DFT results

We ran HSE06 hybrid DFT on an O vacancy near the interface of orthorhombic HfO2(100) on amorphous SiO2 (1.8 Å into the orthorhombic HfO2 from interface 2, at a site bonded to 3 Hf) (remark: one site in one model; a metastable level; not converged with the cell's size; this method missed its lab check) and found that its transition level above valence band of amorphous SiO2 (-1/-2) is 5.46 eV and its transition level below conduction band of amorphous SiO2 (-1/-2) is 2.01 eV.